Computed values

Crystal  Space group  Case  Functional  Remark  Result  measured
a free-standing (101) film of 4 cation layers cut from anatase (I41/amd) TiO2  -  2×1 cell, with 2 NH3 taken up on each face per 39 Å² cell  LDA on r2SCAN+rVV10 geometries  not checked against measurements; sensitive to the arrangement of H  absolute vacuum-level difference between the two surfaces 0.01 eV  -
amorphous InGaZnO4  -  O atom (bonded to 1 In and 2 Ga; 2.71 Å from the defect) at interstitial H (charge -1; as H on metal; nearest metals In at 2.1 Å, In at 2.1 Å, Zn at 2.7 Å, Ga at 2.7 Å and In at 2.7 Å)  DFT (r2SCAN)  not checked against measurements; a learned potential made the glass; usually not the lowest form at this charge; without the cell's charged background, about 0.2 eV higher per unit of positive charge; with the core hole its sign may differ  initial-state chemical shift of the O 1s binding energy from its mean in the defect-free film 0.23 eV; initial-state chemical shift of the O 1s XPS binding energy from the same atom's defect-free value -0.20 eV  -
gaseous RuBr2(CO)  -  name: dibromo(carbonyl)ruthenium  r2SCAN-D4//ωB97X-D3(BJ)  the singlet is spin-contaminated, so the true gap may differ much  singlet–triplet splitting ΔE_ST (singlet minus triplet, no ZPE) 0.15 eV  -
vacancy-compensated Sc-doped Pca2₁ HfO₂, Sc on 6.25% of cation sites and vacancies on 1.56% of O sites  -  0 GPa, Hf₃₀Sc₂O₆₃ quasirandom supercell, single configuration, single domain, 1-axis on the long axis, 3-axis on the polarization vector as defined from cubic fluorite  hybrid DFT (HSE06)  not checked against measurements  33 component of the piezoelectric stress tensor e -1.15 C/m²; 31 component of the piezoelectric stress tensor e -1.65 C/m²; 32 component of the piezoelectric stress tensor e -1.30 C/m²; 15 component of the piezoelectric stress tensor e -0.27 C/m²; 24 component of the piezoelectric stress tensor e 0.52 C/m²  -
amorphous ZrO2 on amorphous Al2O3  -  model's 3 O atoms bonded to two Al in the amorphous Al2O3 in a stack  PBEsol on HSE06 geometries  atoms' shifts narrowly missed their lab check; one small model of the interface; includes this model's interface dipole  mean initial-state ΔBE(O 1s) relative to the a-ZrO₂ interior average -0.89 eV; lowest value of the initial-state O 1s core-level shift (CLS) with the mean line inside the a-ZrO₂ layer taken as zero -1.21 eV; upper end of the range of initial-state O 1s binding-energy shifts from the average line inside the a-ZrO₂ -0.63 eV  -
the gas-phase dissociative electron attachment e⁻ + SiMe2(SiH3) → SiMe2 + SiH3⁻  -  -  B2GP-PLYP-D3(BJ)//ωB97X-D3(BJ)  not checked against measurements  thermodynamic threshold energy at 0 K 1.07 eV  -
cobalt  P6₃/mmc, #194  (0001) cleavage through a layer of substitutional V on Co sites, V coverage 4.78 atoms nm⁻² or 1 per 4 primitive 1×1 cells, no net cell charge, cleavage through a 1.98 Å interlayer gap  RPBE on rescaled PBEsol geometries  not checked against measurements  ideal work of separation to form two relaxed surfaces 3.92 J m⁻²  -
gaseous TiCl3(SMe)  -  -  PBE0-D3(BJ)  -  min. d(Ti-Cl) (central atom–ligand) 2.167 Å; maximum Ti-Cl distance between the central atom and its ligands 2.185 Å; distance from the central Ti to the ligand S atom 2.231 Å; IAO charge on the central Ti 1.13 e; Q_Bader of the central Ti 1.99 e  -
a-In-Zn-O (cation ratio In:Zn = 1:3)  -  O atom (bonded to 4 Zn; 3.64 Å from the defect) at interstitial H (charge -1; as a hydroxyl; nearest metals Zn at 2.2 Å, Zn at 2.4 Å, Zn at 2.4 Å, In at 2.6 Å and Zn at 2.7 Å)  DFT (r2SCAN)  not checked against measurements; a learned potential made the glass; it may ionize in a larger cell; metals trap two of the electrons, and in HSE06 such forms are almost never as stable as charge +1; includes a lasting rearrangement of the glass; without the cell's charged background, about 0.2 eV higher per unit of positive charge; with the core hole its sign may differ  initial-state chemical shift of the O 1s binding energy from its mean in the defect-free film 0.20 eV; initial-state chemical shift of the O 1s XPS binding energy from the same atom's defect-free value -0.20 eV  -
Rh(111)/Pca2_1-Hf₀.₅Zr₀.₅O₂(111)/Rh(111) junction in short circuit  -  6 cation planes thick, ordered alloy, fcc Rh strained to fit the film, abrupt single-domain model, polarization counted from cubic fluorite, polarized from bottom to top, with one O vacancy just under cation plane 2 from the bottom (by its place in the cubic fluorite), on a site that is threefold in the bulk, one per 45 Å², neutral cell  RPBE on r2SCAN+rVV10 geometries  not checked against measurements; the defect is spread over several sites  E_f(vacancy) (vs. O₂ at 0 K, uncorrected) 3.73 eV  -
Pb-doped tetragonal (P42/nmc) ZrO₂ with Pb on 3.12% of cation sites and compensating vacancies on 1.56% of O sites  -  zero stress, one Zr₃₁PbO₆₃ special quasirandom structure (SQS)  hybrid DFT (HSE06)  not checked against measurements; the tetragonal cell is distorted, and is tetragonal only on average  average ion-clamped dielectric constant ε_∞ 4.73  -
CuAu3  Pm-3m  -  DFT (r2SCAN)  -  cell parameter a 4.0097 Å  a = 3.985 Å (cP4)
amorphous In-Ga-Zn oxide (In:Ga:Zn = 1:3:2)  -  O atom (bonded to 1 In, 1 Ga and 2 Zn; 3.61 Å from the defect) at an O vacancy holding two H (charge 0; as two H on metals; the missing O was bonded to 1 Ga and 3 Zn; nearest metals Ga at 1.8 Å, Zn at 2.0 Å, Zn at 2.2 Å, Zn at 2.2 Å and Ga at 3.0 Å)  HSE06 on r2SCAN geometries  such values missed their lab check; a learned potential made the glass  nuclear quadrupole coupling constant C_Q of ¹⁷O -1.93 MHz  -
gas-phase dissociative electron attachment e⁻ + HfCpBr2 → HfCpBr⁻ + Br  -  -  ωB97M-V//ωB97X-D3(BJ)  not checked against measurements  thermodynamic threshold energy at 0 K 3.78 eV  -
Si-terminated hexagonal MoSi₂(101̄1) with an adsorbed layer of OH  -  supercell area of 1.07 nm²  rev-vdW-DF2  the surface itself rearranges  electron work function at a surface coverage of 13.1 nm⁻² 4.29 eV; mean net charge per adsorbate from Bader analysis, coverage 13.1 per nm² -0.80 e; electron work function at a surface coverage of 15.0 nm⁻² 3.96 eV; mean net charge per adsorbate from Bader analysis, coverage 15.0 per nm² -0.81 e  -
alpha-quartz SiO2  P3221  interstitial B, charge +1, atom: Si with 3 O at 1.61 to 1.66 Å and 1 Si at 2.33 Å, 2.4 Å from the defect  DFT (r2SCAN)  the vacancy's electrons may be shared out unevenly  ground-state partial charge on silicon from Bader analysis 2.31 e; shift in the QTAIM atomic charge of Si from its value in the defect-free crystal -0.92 e  -